Simulation summary

Q: What does r²SCAN give for cubic Fe2AlGe [Fm-3m]?
A: The magnetic moment is 0.00 μB per atom.

Task: estimate the r²SCAN result for orthorhombic CsKPdH2 [Pnma].
Answer: magnetic moment 0.00 μB per atom

Task: estimate the r²SCAN result for Cu2MnGeTe4 [I-42m].
Answer: magnetic moment 0.00 μB per atom

Task: estimate the HSE06 result for Sc2PtHgSn2 [P-4m2].
Answer: magnetic moment 0.00 μB per atom